* monoclinic C9H6CrO3 ((benzene)tricarbonylchromium) (P21/m), P = 1 GPa: TASK (remark: doubtful) CBM effective mass 3.20 m_e
* orthorhombic Ca2LaCuSe4 (calcium lanthanum copper selenide) (Cmmm): GGA-PBEsol CBM effective mass 0.53 m_e
* cubic Cs2ScAgCl6 (cesium scandium silver chloride) (Fm-3m): GGA-PBEsol (remark: doubtful) CBM effective mass 6.58 m_e
* InCl3 (indium trichloride), two-dimensional crystal: DFT-LDA CBM effective mass 0.68 m_e
* triclinic C22H32S4 (P-1): PBEsol+D3 CBM effective mass 3.28 m_e
* rhombohedral elemental selenium (R-3), P = 3 GPa: HSE06+D3 CBM effective mass 0.31 m_e
* tetragonal AgTlSiSe4 (I-4): GGA-PBEsol CBM effective mass 0.08 m_e
* monoclinic Ca4Zn2As2BiSb (Cm): r²SCAN CBM effective mass 0.15 m_e